DFT results

formula	system	method	remark	result
slab of Si(110) whose top-layer atoms are each capped with one H	etch step (*Si)(*SiH)2SiCl + HCl(g) → (*Si)(*SiH)SiCl2 + *SiH2 (HCl breaking the Si-Si chain bond), 1.25 nm² slab model	r²SCAN+rVV10	its k-points omit Γ, so the gap may be too wide	highest occupied level of the slab (before the step, relative to vacuum) -5.47 eV; lowest unoccupied level of the slab (before the step, relative to vacuum) -3.39 eV
α-cristobalite SiO2(101) slab terminated by 4.9 single Si–OH groups per nm² of surface	etch step (*O)3Si(CH3) + H2O(g) → (*O)2Si(CH3)(OH) + *OH (H2O breaking the Si-O back bond), 1.63 nm² slab model	r²SCAN+rVV10	-	highest occupied level of the slab (before the step, relative to vacuum) -7.98 eV; lowest unoccupied level of the slab (before the step, relative to vacuum) -1.35 eV; change in the cell's outward dipole (at the transition state, from the surface before the step) -0.04 e Å